{"formula": "amorphous ternary oxide containing gallium and zinc in a mole ratio of 1 to 2", "case": "Zn atom (with a share of the trapped electrons; neighbours O at 1.86 and 2.18 Å; nearest metal Ga at 2.42 Å; 2.61 Å from the defect) at interstitial H (charge -1; as a hydroxyl; nearest metals Ga at 2.5 Å, Zn at 2.6 Å, Zn at 2.7 Å, Zn at 2.8 Å and Ga at 2.8 Å)", "xc": "HSE06 ΔSCF on r²SCAN geometries", "remark": "not checked against measurements; a learned potential made the glass; metals trap two of the electrons, and in HSE06 such forms are almost never as stable as charge +1; without the cell's charged background, about 0.2 eV higher per unit of positive charge", "Zn 2p core-level shift (CLS) from the mean Zn binding energy in the pristine film [eV]": 0.52}
{"formula": "amorphous ternary oxide containing gallium and zinc in a mole ratio of 1 to 5", "case": "Zn atom (neighbours O at 1.92, 2.00 and 2.09 Å; H at 1.67 Å; nearest metal Zn at 2.87 Å; 1.67 Å from the defect) at an O vacancy holding two H (charge +2; as one H on metal and a hydroxyl; the missing O was bonded to 4 Zn; nearest metals Zn at 1.9 Å, Zn at 1.9 Å, Zn at 2.3 Å, Zn at 2.9 Å and Zn at 3.1 Å)", "xc": "r²SCAN ΔSCF", "remark": "not checked against measurements; a learned potential made the glass; without the cell's charged background, about 0.2 eV higher per unit of positive charge", "Zn 2p core-level shift (CLS) from the mean Zn binding energy in the pristine film [eV]": 0.97}
{"formula": "amorphous In-Ga-Zn oxide (In:Ga:Zn = 2:1:3)", "case": "Zn atom (neighbours O at 1.92, 1.93, 2.05 and 2.12 Å; nearest metal Ga at 2.78 Å; 3.74 Å from the defect) at an O vacancy (charge +2; the missing O was bonded to 2 Ga and 2 Zn; nearest metals Ga at 1.9 Å, Zn at 2.4 Å, Ga at 2.4 Å, Zn at 2.5 Å and Zn at 3.6 Å)", "xc": "HSE06 ΔSCF on r²SCAN geometries", "remark": "not checked against measurements; a learned potential made the glass; includes a lasting rearrangement of the glass; without the cell's charged background, about 0.2 eV higher per unit of positive charge", "Zn 2p core-level shift (CLS) from the mean Zn binding energy in the pristine film [eV]": 0.37}
{"formula": "amorphous ternary oxide containing indium and zinc in a mole ratio of 1 to 2", "case": "Zn atom (neighbours O at 1.85, 1.87 and 2.02 Å; nearest metal Zn at 2.75 Å; 2.18 Å from the defect) at an O vacancy (charge +2; the missing O was bonded to 3 Zn; nearest metals Zn at 2.1 Å, Zn at 2.2 Å, Zn at 2.8 Å, Zn at 2.8 Å and Zn at 3.2 Å)", "xc": "r²SCAN ΔSCF", "remark": "not checked against measurements; a learned potential made the glass; without the cell's charged background, about 0.2 eV higher per unit of positive charge", "Zn 2p core-level shift (CLS) from the mean Zn binding energy in the pristine film [eV]": 1.27}